DFT results

Q: What does r²SCAN give for CdPdRh2O6 (space group Cmmm)?
A: The formation energy is -0.95 eV/atom.

Q: What does r²SCAN give for RaCe2FeS5 (space group I4/mcm)?
A: The formation energy is -2.02 eV/atom.